orthorhombic ordered Sn<sub>0.25</sub>Ge<sub>0.5</sub>Si<sub>0.25</sub>O<sub>2</sub> (space group Cmmm), -1% uniaxial strain along [100] by DFT (PBEsol) => longest Si bond length in the first coordination shell 1.879 angstrom, mean lateral strain ε<sub>lat</sub> 0.129 %
monoclinic Ti<sub>2</sub>PtNiSi<sub>4</sub> (space group Pm), +0.8% biaxial strain in the (001) plane by DFT (PBE) => longest Si bond length in the first coordination shell 2.905 angstrom, ε<sub>zz</sub> (z normal to the (001) plane) -0.782 %
HfZrSi4 (space group Pmma), +0.5% biaxial strain in the (010) plane by DFT (PBE) => longest Si bond length in the first coordination shell 2.990 angstrom, ε<sub>zz</sub> (z normal to the (010) plane) -0.355 %
GeSi5 (space group Pmma), -1.6% uniaxial strain along [010] by DFT (r2SCAN) => longest Si bond length in the first coordination shell 2.397 angstrom, mean lateral strain ε<sub>lat</sub> 0.314 %
monoclinic ordered Ge<sub>0.2</sub>Si<sub>0.8</sub> (space group C2/m), +2% uniaxial strain along [010] by DFT (PBE) => longest Si bond length in the first coordination shell 2.427 angstrom, mean lateral strain ε<sub>lat</sub> -0.398 %
monoclinic GeSi<sub>2</sub>N<sub>4</sub> (space group Pm), -0.5% biaxial strain in the (100) plane by DFT (PBEsol) => longest Si bond length in the first coordination shell 1.764 angstrom, ε<sub>zz</sub> (z normal to the (100) plane) 0.400 %
orthorhombic ordered TaW<sub>0.5</sub>Mo<sub>0.5</sub>Si<sub>4</sub> (space group Cmm2), -1% biaxial strain in the (100) plane by DFT (PBE) => longest Si bond length in the first coordination shell 2.674 angstrom, ε<sub>zz</sub> (z normal to the (100) plane) 0.312 %
orthorhombic Si<sub>5</sub>CGe<sub>4</sub> (space group Imm2), +1% biaxial strain in the (001) plane by DFT (PBEsol) => longest Si bond length in the first coordination shell 2.385 angstrom, ε<sub>zz</sub> (z normal to the (001) plane) -0.802 %